Calculations on GdOs2GeSi (space group I4mm) with r2SCAN yield a mean Bader charge on gadolinium atoms of 1.68 e, a mean Bader charge on osmium atoms of -1.18 e, a mean Bader charge on germanium atoms of -0.17 e and a mean Bader charge on silicon atoms of 0.86 e.